Calculations on the densely packed, square-faceted A step on the (111) facet of Co (Fm-3m) (vicinal model: unreconstructed (223), single-height steps, terrace width = 9.9 Å) with LDA on rescaled PBEsol geometries (remark: such dipoles came out smaller than the few measured ones) yield a dipole moment per step-edge period μ_step (positive for a work function decrease) of 0.200 D.